Computed values

- Ba3SrMo4O16 [P1, no. 1]: r²SCAN elastic constant (C44) 27.4 GPa, elastic constant (C55) 35.6 GPa, elastic constant (C66) 30.9 GPa, elastic constant (C14) -4.7 GPa, elastic constant (C15) 10.8 GPa, elastic constant (C16) -4.7 GPa
- Ca2Pd4Ga5 [Fmmm, no. 69]: r²SCAN elastic constant (C44) 38.1 GPa, elastic constant (C55) 50.7 GPa, elastic constant (C66) 38.7 GPa